DFT results

With PBEsol, we obtain for the (001) face of wolframite-type WMnO4 (5.0 Å thick film) a mean distance to the nearest neighbour of 1.821 Å, a distance between the film's outermost nuclei of 4.272 Å and a shortest distance between two atoms of 1.787 Å.
Calculations on a neutral N vacancy in wurtzite AlN (P63mc) (36-atom cell) with LDA (remark: doubtful: the moment doesn't fit the electron count, so bands are partly filled on this k-mesh) yield a net spin moment of the cell of 0.556 μB and a largest spin moment on one atom of 0.077 μB.